Crystal  Symmetry  Theory  Magnetic moment [μB/atom]
RhSc₂Lu₄O₁₂  P1, triclinic  GGA-PBEsol  0.2